Compound; Space group; Case; Method; Result
C; -; 2D slab, -1% in-plane uniaxial strain perpendicular to the shortest lattice vector; DFT-PBEsol; height between the outermost atoms 0.000 Å
Sc₂Ga₂AlN₅ (scandium gallium aluminum nitride); I4mm, tetragonal; -; DFT-PBE; hole mass (harmonic mean over directions) 0.374 m_e